a-InGaZnO4 model prepared by cooling at 270 K/ps, In atom (bonded to 4 O; to 5 O without the defect; 2.65 Å from the defect) at an O vacancy (charge +2; the missing O was bonded to 2 In and 1 Ga; nearest metals In at 2.6 Å, In at 2.6 Å, Zn at 2.8 Å, In at 2.9 Å and Ga at 3.1 Å)
functional: r2SCAN meta-GGA
remark: not checked against measurements; a learned potential made the glass; without the cell's charged background, about 0.2 eV higher per unit of positive charge; with the core hole its sign may differ
initial-state In 1s core-level binding energy shift relative to the In average in the defect-free film: 0.65 eV
In 1s binding energy shift without final-state effects, relative to the same atom in the absence of the defect: 0.50 eV